adlayer of Cp on Rh(100), supercell area of 1.82 nm² by rev-vdW-DF2 => work function (2.2 per nm²) 4.00 eV, mean Bader charge per adsorbate (2.2 per nm²) -0.26 e, work function (2.8 per nm²) 3.84 eV, mean Bader charge per adsorbate (2.8 per nm²) -0.29 e, work function (3.3 per nm²) 3.74 eV, mean Bader charge per adsorbate (3.3 per nm²) -0.33 e
hexagonal vanadium disilicide (VSi₂) in P6₂22, freestanding 1.9 nm (0001) film, 9-layer slab by r²SCAN (remark: this method missed its lab check on elements' work functions; magnetic here, unlike the bulk, perhaps spuriously) => work function 4.06 eV